First-principles data

compound	space group	method	result	measured
Sc3Rh3Ge2As	P-62m	r2SCAN	absorptive part ε_2 of the interband dielectric function averaged from 800 to 2500 nm 22	-
Hf1 Nb1 Ti1	C2/m, #12	r2SCAN	ε_1 at 633 nm -4.4; imaginary dielectric function ε_2(633 nm) 19	-
Hf2Mn3Ru	P63/mmc	r2SCAN	net magnetic moment μ 0.0 μ_B/atom	-
Mg4Rh2Bi5	P2/m	r2SCAN	mean Bader basin volume V_Bader of Mg 7.1 Å^3; mean Bader basin volume V_Bader of Rh 28.3 Å^3; mean Bader basin volume V_Bader of Bi 36.1 Å^3	-
H1 O7 P2 Tl1	P2_1/c, #14	r2SCAN	elastic tensor component C46 -2.8 GPa	-
B2 Ir3 Np1	P6/mmm, #191	r2SCAN	avg. Bader charge (Np) 1.47 e; avg. Bader charge (Ir) -0.52 e; avg. Bader charge (B) 0.05 e	-
LaAuSi	P63/mmc	HSE06	theoretical E_gap 0.0 eV	-
Ir2 Mn1 Rh5	I4/mmm, #139	r2SCAN	unscreened intraband plasma energy 5.62 eV; lowest unscreened intraband plasma energy over electric-field directions 4.65 eV; position of the lowest plasmon resonance 8.93 eV; LSPR quality factor −ε′/ε″ (λ = 633 nm) 0.64; solar absorptance of an opaque sample 22 %; visible transmittance T_vis at a film thickness of 10 nm 10 %	-
C13H21NO4S	C2, #5	r2SCAN+rVV10	theoretical E_gap 5.4 eV	-
La4NiAu3	Pmm2	r2SCAN	occupation n_5d per La atom 2.2; centroid of the occupied La 5d PDOS (E_F = 0) -2.06 eV; occupation n_4f per La atom 0.2; centroid of the occupied La 4f PDOS (E_F = 0) -1.96 eV; occupation n_3d per Ni atom 8.9; centroid of the occupied Ni 3d PDOS (E_F = 0) -1.64 eV	-
Mn1 O4 Sb2	P4_2/mbc, #135	r2SCAN+U shifted to the HSE06 gap	long-wavelength refractive index 2.07; ε_inf 4.27; RI at 589 nm 2.15; long-wavelength Δn 0.042; birefringence at a wavelength of 589 nm 0.052; energy at which direct absorption first reaches 1 per micrometre 2.89 eV	-
CeDyZn2As2O2	P4mm	r2SCAN	shortest Dy–O bond length 2.25 angstrom; shortest Ce–O bond length 2.34 angstrom; shortest Zn–As bond length 2.54 angstrom	-
β-silver vanadium trioxide	Cm, #8	r2SCAN	elastic tensor component C46 8.8 GPa	-
Cu1 Ir1 La2 O6	C2/m, #12	r2SCAN shifted to the HSE06 gap	long-wavelength refractive index 2.65; ε_inf 7.03; RI at 589 nm 3.15; long-wavelength Δn 0.561; birefringence at a wavelength of 589 nm 1.325; energy at which direct absorption first reaches 1 per micrometre 1.60 eV	-
NaLaRhH5	P4/nmm	r2SCAN	effective mass of electrons 1.40 m0	-
In1 Sn1 Sr2	P2_1/m, #11	r2SCAN	occupation n_5s per In atom 1.5; centroid of the occupied In 5s PDOS (E_F = 0) -5.04 eV; occupation n_5p per In atom 2.8; centroid of the occupied In 5p PDOS (E_F = 0) -1.28 eV; occupation n_5s per Sn atom 1.5; centroid of the occupied Sn 5s PDOS (E_F = 0) -6.93 eV	-
Cr1 F6 W1	R-3, #148	r2SCAN+U	elastic tensor component C15 -13.1 GPa	-
Cl6 Mn1 Rb1 Ru1	P312, #149	r2SCAN+U+rVV10	net magnetization 0.18 T	-
ZrSnBi	P4/nmm	r2SCAN+rVV10	ε_2 at 3 eV excluding the intraband (Drude) term 23; ε_2 at 5 eV excluding the intraband (Drude) term 10	-
C28H24Co2N6O12	P-1	r2SCAN+rVV10	density-of-states mass m_d* for holes 11 m0; valence-band effective DOS at 300 K 9.3e+20 cm⁻³; separation of the two highest valence bands in the VBM spin channel 0.09 eV	-
Ag1 Sb2 Te4	R-3m, #166	r2SCAN+rVV10	elastic tensor component C11 71.1 GPa; elastic tensor component C12 31.8 GPa; elastic tensor component C13 25.6 GPa; elastic tensor component C33 41.4 GPa; elastic tensor component C44 14.8 GPa; elastic tensor component C14 5.5 GPa	-
As4 H10 Mg1 O16	P-1, #2	r2SCAN+rVV10	V/N 10 Å³ per atom	-
KOH	P21/c	r2SCAN	energy above the ground-state hull 0.0 meV atom⁻¹; cohesive energy 3.45 eV/atom; mass per unit volume 2.29 g/cc	KOH (P21/m): cohesive energy 980.82 kJ/mol, or 3.3885 eV per atom (enthalpy of atomisation at 298.15 K); KOH (α, P21/m): density 2.12 g/cm³ (298 K)
C7H6ClNS	P-1, #2	r2SCAN+rVV10	effective mass of electrons 6.30 m0	-